Na1 Sc1 Te2 (R$\bar{3}$m, #166) | PBEsol | lowest optical-branch frequency at the BZ center (negative for an imaginary mode): 92.59 1/cm
ordered Mg$_{0.75}$Zn$_{0.25}$O (P4/nmm, #129), ε$_{biax}$ = -0.75% in the (001) plane | r2SCAN | unit cell dimension a: 2.961 Å | c-axis length: 16.96 Å | theoretical density: 4.518 g/cm³ | average nearest-neighbor distance ⟨d$_{NN}$⟩: 2.094 Å | shortest O–neighbor distance in the first coordination shell: 2.093 Å | distance from oxygen to the furthest atom in its first coordination sphere: 2.152 Å
ordered Si$_{0.25}$Ge$_{0.75}$C (Pm, #6) | rSCAN (remark: doubtful: it includes the strain energy of another functional's geometry) | alloy formation enthalpy from the Ama2 parent compounds SiC and GeC: 34.04 meV per atom
ordered In$_{0.5}$Al$_{0.5}$S (C2/c, #15) | r2SCAN | lowest optical-branch frequency at the BZ center (negative for an imaginary mode): 32.96 1/cm